DFT results

With HSE06, we obtain for monoclinic Co2NiSi3P6 (C2) (+1.2% (010) biaxial strain) (remark: doubtful) a calculated VBM–CBM gap of 0.3 eV. With AM05, we obtain for NiAs-type MgTe (+1.5% (11-20) biaxial strain) a calculated VBM–CBM gap of 0.8 eV. Experiment gives unstrained MgTe (zincblende, F-43m) a band gap of 3.4 eV (direct, low temperature).